First-principles data

With optPBE-vdW, we obtain for the (001) surface of VCr3 [#63] (slab thickness = 6.0 Å) (remark: doubtful: it includes the strain energy of another functional's geometry) a surface energy of 3.28 J/m2.
Calculations on the Si_Al defect (site 4 of 6) in Al3AsSb2 [#6] (1-in-12 replacement) with DFT (LDA) (remark: doubtful: it includes the strain energy of another functional's geometry) yield a substitutional energy of 1.46 eV.
Calculations on MnNiGe [#62] with PBEsol+DMFT yield a largest paramagnetic-state d-shell local moment at long times of 2.856 Bohr magnetons and a largest instantaneous d-electron local moment of 3.174 Bohr magnetons.
With HISS, we obtain for the (10-10) surface of NiIn6Bi2 [P-62m] (6.9 Å film) a work function Φ of 4.34 eV.
With PET-OMat-S (machine-learned potential), we obtain for Co3CuNi [Cm] a Hill-averaged shear modulus GH of 80.99 GPa, a Young's modulus (Voigt–Reuss–Hill average) of 211.4 GPa, a highest phonon frequency at q = 0 for the cell used in the calculation of 261.9 cm⁻¹, a mixing energy relative to Co4Ni and Cu4Ni in the I4/m structure of 68.45 meV atom⁻¹, a ν_VRH of 0.305 and a vL (polycrystal) of 5.661 km/s.
With DD-RSH-CAM, we obtain for the As_S defect (next to 4 Bi) in SrBi2S4 [#63] (1-in-16 replacement) (remark: doubtful: differences from other cells or methods may come from unequal k-meshes, smearings or other settings) a largest atomic spin magnetic moment of 0.577 Bohr magnetons.
With hybrid DFT (HSE06), we obtain for the (001) surface of Sr3GeO [#62] (slab thickness = 14.1 Å) (remark: doubtful: the cell's symmetry or starting geometry may have kept it from a lower structure) a calculated electronic band gap of 0.30 eV.
Calculations on the (11-20) surface of Hf3TiP4 [P3m1] (3.6 Å film) with rev-vdW-DF2 yield a calculated electronic band gap of 0.00 eV.
Calculations on the (010) surface of AuBi [#70] (slab thickness = 9.1 Å) with hybrid DFT (HSE06) (remark: doubtful) yield a density of states within about 0.2 eV of the Fermi energy of 0.410 states/eV per atom.
With DFT (r2SCAN), we obtain for the Cr_Mn defect in TiTaMn4 [#216] (1-in-16 replacement) (remark: doubtful: the cells may be in different spin or electronic states, so their differences needn't come from the stated change) a density of states within about 0.4 eV of the Fermi energy of 0.823 states/eV per atom, a spin polarization near EF of -0.66 %, a net spin magnetic moment per cell of 16.12 Bohr magnetons and a largest atomic spin magnetic moment of 2.540 Bohr magnetons.
With DFT (PBEsol), we obtain for the (110) surface of FrInO2 [#122] (slab thickness = 15.7 Å) a surface energy of 0.70 J/m2.
Calculations on the (100) surface of LaCuAlSi2 [#119] (slab thickness = 8.1 Å) with HSEsol (remark: doubtful) yield a density of states within about 0.2 eV of the Fermi energy of 0.246 states/eV per atom.
Calculations on the (110) surface of Mg5ZnGa4 [P4/mmm] (9.3 Å film) with DFT (r2SCAN) (remark: doubtful: the cells may differ in a second way, such as a distortion that only some of them made, so their differences needn't come from the stated change) yield a work function Φ of 3.90 eV.
With DFT (r2SCAN), we obtain for the Fe_Co^{0} defect in ZrFeCo4 [#216] (24-atom supercell) an average outward displacement of the defect's nearest neighbors of -0.002 Å and a maximum host-atom displacement of 0.027 Å.
With revM06, we obtain for Cu2GaAlS4 [#42] a calculated electronic band gap of 4.02 eV.
Calculations on the H_i^{0} defect in orthorhombic Sr2Si [#62] (Sr-rich case, periodic cell with 24 atoms) with DFT (LDA) (remark: doubtful: it includes the strain energy of another functional's geometry) yield a formation energy E_f of -0.02 eV.
With DFT (LDA), we obtain for the (10-10) surface of CaHgSn [#186] (slab thickness = 8.3 Å) a density of states within about 0.2 eV of the Fermi energy of 0.605 states/eV per atom.
With r2SCAN+D3(BJ), we obtain for the Va_Te^{0} defect in Zr3SSe4Te [#156] (36-atom supercell) a density of states within about 0.4 eV of the Fermi energy of 0.299 states/eV per atom.
Calculations on ordered Mg0.5Zn0.5Ag [#225] with WC yield a calculated electronic band gap of 0.00 eV.
Calculations on Ag2B2SSe3 [#5] with DFT (PBEsol) (remark: doubtful) yield a hole conductivity effective mass (directional harmonic mean) of 0.320 mₑ.
Calculations on the (110) surface of Ti5S4 [#87] (slab thickness = 6.6 Å) with PET-OMat-S (machine-learned potential) yield a surface energy of 0.62 J/m2.
Calculations on the (100) surface of LaPtInGa2 [#129] (slab thickness = 6.6 Å) with optB88-vdW yield a density of states within about 0.2 eV of the Fermi energy of 0.563 states/eV per atom.
With BEEF-vdW, we obtain for Ge3Si2C [#156] a density of states within about 0.2 eV of the Fermi energy of 0.078 states/eV per atom.
Calculations on the Ag_Sc^{0} defect in ScHfAg4 [#123] (vs. pure elements, 24 atoms/cell) with DFT (r2SCAN) yield a formation energy E_f of 1.67 eV.